Nb₃Cu [P4/nmm]
functional: r2SCAN
volume per atom: 16.6 Å³ per atom

La₄SnTe₃ [I4/mmm]
functional: r2SCAN
rigidity modulus: 30 GPa
modulus of elasticity in tension: 75 GPa

Zr₄Co₂In₅ [P2/m]
functional: r2SCAN+rVV10, from the optical spectrum
conduction-electron plasma energy: 2.60 eV

La₂ZrO₅ [Pnma]
functional: r2SCAN
E_f: -3.71 eV per atom